Computed values

MS2 gives V3Ta3Si2Ge in #174 a total magnetic moment per atom of 0.41 μB/atom.

rVV10 predicts that a neutral Se vacancy (site 3 of 4) in Hf2TaSe4Te2 in P3m1 (36-atom cell, from the pure elements) has a defect formation enthalpy ΔH_f of 3.71 eV.

r2SCAN+D3(BJ)-ATM gives AlB2N2P(1 0 0) in #119 (7.4 Å thick film) a calculated band gap E_g of 0.26 eV.

DFT-PBEsol gives SnCuZr in #62 an electronic density of states near the Fermi level (within about 0.4 eV) of 0.450 states/eV per atom.